Crystal  Symmetry  Case  Functional  Remark  Result
W₂MoGe₂Si₄  Fmm2, no. 42  +3% shear strain between [001] and [100]  LDA  -  density of states within about 0.2 eV of the Fermi level 0.141 states/eV per atom
ordered In₀.₅Al₀.₅As₀.₅Sb₀.₅  Pmc2₁, no. 26  -  r²SCAN  -  shear modulus (Hill average) 30.47 GPa; Young's modulus (Hill average) 77.52 GPa; Poisson's ratio (Hill average) 0.272; Vickers hardness (empirical estimate) 4.601 GPa; longitudinal speed of sound in a polycrystal 4.455 km/s
MoN  P6₃/mmc, no. 194  +2.4% uniaxial strain along [1-100], other dimensions held  r²SCAN  doubtful  energy relative to the unstrained cell 10.89 meV/atom
C16H4Cl4N4  P-1  +0.5% biaxial strain in the (010) plane  r²SCAN+D3(BJ)-ATM  -  energy relative to the unstrained cell 0.015 meV/atom; mean in-plane stress, positive in tension 0.042 GPa